r2SCAN molecular dynamics gives the recoil ejection of AlF from the surface of F/Al(111) at a coverage of 10.9 atoms/nm² (AlF launched as a whole with 8.323 eV along the outward normal, its Al having 4 bonds to surface F and lying 1.55 Å below the outermost atom, 0.83 nm² surface cell, T = 0 K, single trajectory) a potential energy gain after 152.04 fs of 5.90 eV and a potential energy gain after 194.54 fs of 6.26 eV.
r2SCAN molecular dynamics gives one impact of a neutral 35 eV Ar atom on rearranged form of amorphous Si3N4 with NH2 and NH (incident along the normal, on a line that passes 1.12 Å from N 4.2 Å below the top and 0.41 Å from Si 5.2 Å below the top, slab at 0 K, depths below the host's highest atom, negative above it) (remark: one trajectory, not a mean; a learned potential made the glass) a potential energy gain after 1 fs of -0.01 eV, a potential energy gain after 6 fs of 0.06 eV, a potential energy gain after 11 fs of 0.27 eV, a potential energy gain after 16 fs of 0.59 eV, a potential energy gain after 21.1 fs of 0.95 eV and a potential energy gain after 26.2 fs of 2.24 eV.
r2SCAN molecular dynamics gives the recoil ejection of MoCl from the surface of monolayer of MoS2, then modified (S replaced by Cl: 1.4 per nm²) (kick along the outward normal to the group MoCl as a whole with ligands that it shared with its neighbours, which has 5 Mo-S and 2 Cl-Mo bonds to the surface and whose Mo lies 1.77 Å below the highest atom, 1.40 nm² cell at 0 K, one trajectory after a recoil of 15.32 eV) a potential energy gain after 12.62 fs of 3.12 eV, a potential energy gain after 24.62 fs of 4.94 eV, a potential energy gain after 42.08 fs of 6.69 eV, a potential energy gain after 60.36 fs of 7.99 eV, a potential energy gain after 78.56 fs of 7.45 eV and a potential energy gain after 96.86 fs of 7.96 eV.
r2SCAN molecular dynamics gives one impact of a neutral 15 eV Ar atom on freestanding graphene (at normal incidence, aiming point 0.1 Å from the center of the largest gap between surface atoms, line of incidence 1.32 and 1.36 Å from two surface C atoms, substrate at 0 K, depths relative to the highest substrate atom, positive into the substrate) (remark: one trajectory, not a mean) a potential energy gain after 105.2 fs of 5.89 eV.
r2SCAN molecular dynamics predicts that the recoil ejection of ZnCl from the surface of initially bare wurtzite ZnO(10-10), then modified (O replaced by 2 Cl: 4.5 per nm²) (kick along the outward normal to the group ZnCl as a whole with ligands that it shared with its neighbours, which has 1 Zn-O, 2 Zn-Cl and 1 Cl-Zn bonds to the surface and whose Zn lies 1.23 Å below the highest atom, 1.34 nm² cell at 0 K, one trajectory after a recoil of 9.182 eV) (remark: may be off, as the trajectory didn't conserve energy well) has a potential energy gain after 108.59 fs of 4.43 eV, a potential energy gain after 135.1 fs of 4.17 eV, a potential energy gain after 186.58 fs of 5.00 eV, a potential energy gain after 240.42 fs of 5.25 eV and a potential energy gain after 303.41 fs of 5.71 eV.
r2SCAN molecular dynamics predicts that the recoil ejection of AlF2 from the surface of rearranged form of amorphous Al2O3 with OH, then modified (added HF: 5.4 per nm²) (kick along the outward normal to the group AlF2 as a whole, which has 2 Al-O and 1 Al-F bonds to the surface and whose Al lies 1.29 Å below the highest atom, 1.11 nm² cell at 0 K, one trajectory after a recoil of 10.2 eV) (remark: may be off, as the trajectory didn't conserve energy well; a learned potential made the glass) has a potential energy gain after 135.04 fs of 6.16 eV, a potential energy gain after 165.04 fs of 5.53 eV, a potential energy gain after 189.19 fs of 5.67 eV, a potential energy gain after 221.09 fs of 6.50 eV and a potential energy gain after 269.17 fs of 5.76 eV.
r2SCAN molecular dynamics predicts that the recoil ejection of In from the surface of clean InP(110) surface (In sitting 0.64 Å below the top atom, 3-fold coordinated to substrate P, one run after a 6.812 eV kick straight out along the normal, lateral cell area 1.47 nm², 0 K) has a potential energy gain after 139.29 fs of 4.20 eV, a potential energy gain after 168.51 fs of 4.56 eV, a potential energy gain after 197.73 fs of 5.07 eV and a potential energy gain after 235.29 fs of 5.23 eV.
r2SCAN molecular dynamics predicts that the recoil ejection of InCl from the surface of reconstructed amorphous InGaZnO4 with OH, plus 0.9 HCl per nm² (InCl launched as a whole with 10.08 eV along the outward normal, its In having 5 bonds to surface O and lying 1.94 Å below the outermost atom, 1.16 nm² surface cell, T = 0 K, single trajectory) (remark: may be off, as the trajectory didn't conserve energy well; a learned potential made the glass) has a potential energy gain after 14.8 fs of 0.97 eV, a potential energy gain after 29.8 fs of 2.20 eV, a potential energy gain after 47.8 fs of 3.57 eV, a potential energy gain after 67.3 fs of 4.64 eV, a potential energy gain after 94.3 fs of 6.17 eV and a potential energy gain after 128.8 fs of 6.94 eV.
r2SCAN molecular dynamics predicts that the recoil ejection of SiH3 from the surface of H-capped Si(110) (one H per top Si) after extra H uptake of 6.4 per nm² (single trajectory, recoil energy 5.11 eV, whole SiH3 group kicked along the outward surface normal, 1 Si–Si bond to the surface, group's Si atom 1.36 Å below the topmost atom, 1.25 nm² cell, 0 K) has a potential energy gain after 9.19 fs of 0.49 eV, a potential energy gain after 19.71 fs of 1.28 eV, a potential energy gain after 31.65 fs of 1.96 eV, a potential energy gain after 44.49 fs of 2.51 eV, a potential energy gain after 62.03 fs of 3.05 eV and a potential energy gain after 84.03 fs of 3.59 eV.
r2SCAN molecular dynamics predicts that the recoil ejection of Cl from the surface of AlN(0001), with NH2 on three in four of the top Al atoms and NH3 on the rest, then modified (NH2 replaced by Cl: 1.0 per nm²) (Cl coordinated to 1 Al of the surface and sitting 0.22 Å below the top atom, one run after a 6.736 eV kick straight out along the normal, lateral cell area 1.00 nm², 0 K) has a potential energy gain after 68.78 fs of 2.97 eV.
r2SCAN molecular dynamics gives the recoil ejection of Hf from the surface of monoclinic HfO2(-111), initially bare, with O replaced by 2 Cl at 0.8 per nm² (single MD trajectory, 25.53 eV outward normal recoil of Hf (5 Hf-O, 2 Hf-Cl surface bonds, depth 1.77 Å below the top atom), cell area 1.31 nm², 0 K) a potential energy gain after 107.06 fs of 14.76 eV, a potential energy gain after 143.96 fs of 14.44 eV and a potential energy gain after 184.58 fs of 15.09 eV.
r2SCAN molecular dynamics gives the recoil ejection of MgF4 from the surface of initially bare MgO(100), then modified (O replaced by 2 F: 11.4 per nm²) (kick along the outward normal to the group MgF4 as a whole with ligands that it shared with its neighbours, which has 1 Mg-F and 7 F-Mg bonds to the surface and whose Mg lies 0.45 Å below the highest atom, 1.41 nm² cell at 0 K, one trajectory after a recoil of 23.88 eV) (remark: the fragment may still share charge with the slab where its flight was stopped) a potential energy gain after 7.95 fs of 2.12 eV, a potential energy gain after 15.8 fs of 4.95 eV, a potential energy gain after 24.54 fs of 7.20 eV, a potential energy gain after 34.27 fs of 9.25 eV, a potential energy gain after 44.66 fs of 11.65 eV and a potential energy gain after 57.92 fs of 14.27 eV.
r2SCAN molecular dynamics predicts that one impact of a neutral 5 eV F atom on bare Cu(111) (incident along the normal, on a line that passes 0.71 Å from Cu at the top and 1.90 Å from Cu at the top, slab at 0 K, depths below the host's highest atom, negative above it) (remark: the total energy wasn't well conserved; one trajectory, not a mean) has a potential energy gain after 1.1 fs of -1.97 eV, a potential energy gain after 8.3 fs of -3.20 eV, a potential energy gain after 15.1 fs of -3.19 eV, a potential energy gain after 21 fs of 1.62 eV, a potential energy gain after 25.5 fs of -2.14 eV and a potential energy gain after 35 fs of -3.05 eV.